DFT results

| Formula | Symmetry | System | Theory | Remark | Result |
|---|---|---|---|---|---|
| non-crystalline HfO2 confined between the (001) faces of two Ti3AlC electrodes | - | Ti atom (bonded to 1 C at 2.15 Å, 2 O at 2.22 to 2.28 Å and 2 Al at 2.93 to 3.14 Å; bonded to the added O; in the electrode's outer plane) at interstitial O (1.2 Å outside the electrode's outer plane) in a stack | r2SCAN ΔSCF | atoms' shifts narrowly missed their lab check; one small model of the interface; includes a wider rearrangement of the stack; the stack's own moments are left out | Fermi-level-referenced Ti 2p3/2 binding energy (calibrated with one measured line) 454.57 eV; Ti 2p core-electron binding energy (CEBE) minus its mean inside the electrode without the defect 0.35 eV |
| rutile germanium dioxide | No. 136 | K-for-Ge substitution (KGe) | DD-RSH-CAM | a charge may not be stable | zero-phonon line (ZPL) for hole capture at q = -2 2.73 eV; d_FC (hole capture, initial charge state -2) 1.46 eV; average phonon energy for hole capture in charge state -2 59 meV; Huang–Rhys factor (lower bound) for hole capture in the -2 charge state 24.7; classical activation energy for non-radiative capture of a hole by the defect with charge -2 0.28 eV; luminescence peak if a centre of charge -2 captures a hole radiatively 1.27 eV |
| Al(N(CH3)2)3 adsorbed on Al/Ni-terminated NiAl(110) precovered with 2.4 acac per nm² | - | 1.64 nm² cell, acac: acetylacetonate | optB88-vdW//rev-vdW-DF2 | a rough estimate, and no saddle | ΔE_pen of the molecule through the layer, relative to the free gas-phase molecule 0.08 eV |
| Co(CO)(NO) adsorbed on Al/Co-terminated CoAl(110) precovered with 11.0 O per nm² | - | 0.91 nm² cell | rev-vdW-DF2 | the surface itself rearranges | d(C–O) in the adsorbate 1.24 Å; d(Co–N) in the adsorbate 1.62 Å; d(N–O) in the adsorbate 1.16 Å |
| one Ne atom on free-standing monolayer h-BN with a 13-atom hole (the three rings about one B) whose 9 rim atoms each carry one H | - | - | RPBE-D3(0) on r2SCAN+rVV10 geometries | r2SCAN+rVV10 missed its lab check on the few such cases measured | ΔE_ads in the physisorption well (negative when bound) -0.075 eV |
| interstitial H near the interface of amorphous La2O3 on amorphous SiO2 | - | 4.0 Å into the amorphous La2O3 from interface 1, bonded to 1 La + 1 O at charge +1, bonded to 3 La at charge -1, Fermi level at the VBM of amorphous La2O3, against H2 molecules | DFT-r2SCAN | one site in one model; includes a wider rearrangement of the stack; not checked against measurements | defect formation energy in charge state -1 2.60 eV |
| theta-TaN | P-6m2 | S migration by the vacancy mechanism, path: the lowest for long-range travel within one plane, on N's site, paired with a vacancy of N | DFT-PBEsol | a rival form or path lies close; not checked against measurements | lowest eigenvalue of the saddle-point elastic dipole tensor relative to the orientation-averaged ground state (positive for lattice expansion) -2.3 eV; middle eigenvalue of ΔP = P_saddle − ⟨P_ground state⟩, with ⟨ ⟩ the average over orientations (positive for lattice expansion) 4.4 eV; max. principal value of the migration dipole tensor, transition state minus orientational average of the ground state (> 0 for expansion) 11.5 eV |
| wurtzite GaN | P63mc | Fe on Ga's site next to interstitial N, charge +2, spin 2, about C1 symmetry, nucleus: N with 1 N at 1.18 Å, 1 Fe at 2.04 Å and 1 Ga at 2.24 Å, part of the defect, 2.04 Å from the atom with the most spin | DD-PBE0 on HSE06 geometries | may be spin-contaminated | isotropic part of the nitrogen-14 hyperfine tensor 2.76 MHz; ¹⁴N anisotropic hyperfine constant b (A∥ = a + 2b) -2.16 MHz; e²Qq/h (¹⁴N) 4.00 MHz; Voronoi spin population of the atom -0.156 electrons |
| C54-TiSi2(111) surface step Si3H8(a) → SiH3SiH2SiH2(a) + H(a) (Si-terminated, 3.7 N(CH3)2/nm² preadsorbed) | - | surface cell area 1.36 nm² | harmonic transition-state theory on RPBE//rev-vdW-DF2 | the surface itself rearranges; the layer rearranges into a higher form than its reference, and a lower one may exist; any barrier to entering the layer is left out | log10(s_r) at 300 °C, with s_r the reactive sticking coefficient without blocking by the layer -23.5 |
| Al(N(CH3)2)2 adsorbed on Al-terminated D023-ZrAl3(110) | - | - | r2SCAN+rVV10//rev-vdW-DF2 | the same calculation in rev-vdW-DF2 missed its lab check | formation energy ΔE_f with respect to solid aluminum and gaseous CH4, NH3 and H2 1.50 eV |
| unpassivated silicon (100) in the p(2×2) tilted-dimer structure | - | surface Si atom (bonded to 3 Si, and to I of the adsorbate; 0.4 Å below the adsorbate-free surface's top heavy atom; one of 3 alike) beside intact adsorbed TiI4, at a coverage of 0.85/nm² | r2SCAN+rVV10 | at best metastable, as a reacted form is lower | length of the shortest silicon–silicon bond 2.34 Å; longest Si-Si bond distance 2.39 Å; surface–adsorbate Si–I bond length 2.61 Å |
| ZnF2(110) | - | ligand transfer F* + HCOOH → HCOO* + HF, which hands HCOO to a top Zn atom (originally bonded to 5 F), 1.65 nm² cell | r2SCAN+rVV10 | - | oxygen-zinc distance in the transition-state geometry, for the bond that forms 2.00 Å; hydrogen-fluorine distance in the transition-state geometry, for the bond that forms 1.11 Å; interatomic H-O distance in the activated complex (bond cleaved by the reaction) 1.29 Å; F-Zn interatomic distance at the saddle point, shorter of two bonds the reaction breaks 2.05 Å; r‡(F-Zn), longer of two cleaved bonds 2.89 Å; lower bound on the magnitude of the transition-state imaginary frequency 169 cm⁻¹ |